DFT-PBEsol gives Ti3Al in P63/mmc (remark: without LO-TO splitting) a highest optical phonon frequency at Γ of 323 cm-1.